Computed values

[HSE06] Cd3S2Te [P3m1], (11-20) surface, 8.5 Å film: mean distance to the nearest neighbour = 2.541 Å, distance between the film's outermost nuclei = 7.571 Å, shortest distance between two atoms = 2.466 Å
[r²SCAN] Ag4Al2Mg (0001) [R-3m], 6.9-Å-thick slab: mean distance to the nearest neighbour = 2.611 Å, distance between the film's outermost nuclei = 5.165 Å, shortest distance between two atoms = 2.583 Å
[r²SCAN] BiSbSc2 (010) [Pbcm], 3.6-Å-thick slab: mean distance to the nearest neighbour = 2.898 Å, distance between the film's outermost nuclei = 2.130 Å, shortest distance between two atoms = 2.880 Å
[r²SCAN] anti-B-sesquioxide-type Mg3N2 [C2/m], (100) surface, 15.3 Å film: mean distance to the nearest neighbour = 2.076 Å, distance between the film's outermost nuclei = 13.99 Å, shortest distance between two atoms = 1.989 Å
[r²SCAN] CuGaTe2 (copper gallium telluride) [P3m1], (11-20) surface plane, 4.2-Å-thick slab: mean distance to the nearest neighbour = 2.516 Å, distance between the film's outermost nuclei = 2.818 Å, shortest distance between two atoms = 2.497 Å
[r²SCAN] LuBiO4 [P21/c], (100) surface, 7.6 Å film: mean distance to the nearest neighbour = 2.094 Å, distance between the film's outermost nuclei = 6.014 Å, shortest distance between two atoms = 2.053 Å
[PBEsol] FeNi, (110) slab, thickness ≈ 10 Å, indexed as {110} in the underlying cubic cell, Co substituted for the outermost Fe: mean distance to the nearest neighbour = 2.397 Å, height between the outermost atoms = 8.420 Å, distance from a replaced site to the nearest atom of the rest of the film = 2.368 Å
[PBEsol] MnFe4Ni [Amm2], (010) surface, 7.1 Å film: mean distance to the nearest neighbour = 2.358 Å, distance between the film's outermost nuclei = 5.973 Å, shortest distance between two atoms = 2.253 Å
[HSE06] GaLaSe2 (010) [Pmc21], 11.6-Å-thick slab: mean distance to the nearest neighbour = 2.646 Å, distance between the film's outermost nuclei = 10.73 Å, shortest distance between two atoms = 2.462 Å
[r²SCAN] Co3ScTi2 (110) [P4/mmm], 8.4-Å-thick slab (remark: doubtful): mean distance to the nearest neighbour = 2.493 Å, distance between the film's outermost nuclei = 6.868 Å, shortest distance between two atoms = 2.387 Å
[r²SCAN] SrTaIr2Al [I-4m2], (100) surface, 4.2 Å film: mean distance to the nearest neighbour = 2.561 Å, distance between the film's outermost nuclei = 2.670 Å, shortest distance between two atoms = 2.407 Å
[r²SCAN] Co4NbTi5 (110) [P4/mmm], 6.3-Å-thick slab (remark: doubtful): mean distance to the nearest neighbour = 2.510 Å, distance between the film's outermost nuclei = 4.360 Å, shortest distance between two atoms = 2.388 Å
[r2SCAN+D3(BJ)] ZrSeTe [P63mc], sheet, 3 layers: mean distance to the nearest neighbour = 2.760 Å, height between the outermost atoms = 16.55 Å, mean spacing of the layers = 6.614 Å
[HSE06] BaS3 (barium trisulfide) [Aea2], (010) surface plane, 8.6-Å-thick slab: mean distance to the nearest neighbour = 2.329 Å, distance between the film's outermost nuclei = 7.103 Å, shortest distance between two atoms = 2.059 Å
[r²SCAN] Ba2Ca7 [P-31m], (10-10) surface, 11.9 Å film: mean distance to the nearest neighbour = 3.901 Å, distance between the film's outermost nuclei = 10.95 Å, shortest distance between two atoms = 3.787 Å
[r²SCAN] C5Ta2Ti3 (010) [Immm], 6.5-Å-thick slab: mean distance to the nearest neighbour = 2.135 Å, distance between the film's outermost nuclei = 4.484 Å, shortest distance between two atoms = 2.058 Å
[PBEsol] Ir2La5Zn5, (100) slab, approximately 12 Å thick, indexed in the ordered unit cell, with Sc on the outermost La sites: mean distance to the nearest neighbour = 2.662 Å, height between the outermost atoms = 10.41 Å, distance from a replaced site to the nearest atom of the rest of the film = 2.603 Å
[r²SCAN] CoCu2 (001) [P2/m], 6.2-Å-thick slab: mean distance to the nearest neighbour = 2.446 Å, distance between the film's outermost nuclei = 4.176 Å, shortest distance between two atoms = 2.446 Å
[r²SCAN] Al2Ge2O7 (010) [P21/c], 14.4-Å-thick slab: mean distance to the nearest neighbour = 1.750 Å, distance between the film's outermost nuclei = 13.76 Å, shortest distance between two atoms = 1.710 Å
[r²SCAN] Nb5PdRu6 (001) [Immm], 6.4-Å-thick slab: mean distance to the nearest neighbour = 2.623 Å, distance between the film's outermost nuclei = 4.595 Å, shortest distance between two atoms = 2.571 Å
[HSE06] Cd2Cs2Po2S (010) [C2/m], 11.8-Å-thick slab: mean distance to the nearest neighbour = 2.876 Å, distance between the film's outermost nuclei = 10.02 Å, shortest distance between two atoms = 2.420 Å
[PBEsol] O2Ti5, (001) slab, ~8 Å thick, outermost Ti replaced by Zr: mean distance to the nearest neighbour = 2.032 Å, height between the outermost atoms = 7.082 Å, distance from a replaced site to the nearest atom of the rest of the film = 2.185 Å
[r2SCAN+D3(BJ)] 2H-WS2 [P63/mmc], sheet, 2 layers: mean distance to the nearest neighbour = 2.406 Å, height between the outermost atoms = 9.349 Å, mean spacing of the layers = 6.225 Å
[r²SCAN] Rh2Ti (100) [Cmmm], 7.6-Å-thick slab: mean distance to the nearest neighbour = 2.585 Å, distance between the film's outermost nuclei = 5.820 Å, shortest distance between two atoms = 2.563 Å